The (21-1) surface of TaWB2 (space group C2/m) was studied in DFT-r2SCAN (remark: on (21−1), next to Ta, at a higher saddle than the lowest, with the bond at 1.23 Å), where its N₂ dissociation TS energy (r2SCAN) equals 0.49 eV.
Within DFT-r2SCAN, the (001) surface plane of Ti₅AlGeSi₈ (space group I4₁/a, No. 88) (remark: on (001), next to Si and Ti, at a higher saddle than the lowest, with the bond at 1.23 Å) is found to have a N₂ dissociation TS energy (r2SCAN) of 1.210 eV.
The (101) surface plane of SrLaNiSn (space group Pnma, No. 62) was studied in DFT-r2SCAN (remark: on (101), next to La and Sr, at a higher saddle than the lowest, with the bond at 1.18 Å), where its N₂ dissociation TS energy (r2SCAN) equals -0.62 eV.
Within DFT-r2SCAN, the (111) surface plane of Zr₄Ge₃Si (space group Pmm2, No. 25) (remark: on the Zr2GeSi side of (111), next to Si and Zr, at a higher saddle than the lowest, with the bond at 1.83 Å) is found to have a N₂ dissociation TS energy (r2SCAN) of 0.49 eV.
Within DFT-r2SCAN, the (021) surface plane of La₃Ge₂Si (space group Cmcm, No. 63) (remark: on (021), next to La and Si, at a higher saddle than the lowest, with the bond at 1.83 Å) is found to have a N₂ dissociation TS energy (r2SCAN) of -0.42 eV.
The (010) surface plane of Sr₃In (space group Pnma, No. 62) was studied in DFT-r2SCAN (remark: on (010), next to Sr), where its N₂ dissociation TS energy (r2SCAN) equals -0.28 eV.
Within DFT-r2SCAN, the (100) surface plane of Sr₅In (space group P2₁/c, No. 14) (remark: on (100), next to In and Sr) is found to have a N₂ dissociation TS energy (r2SCAN) of -0.19 eV.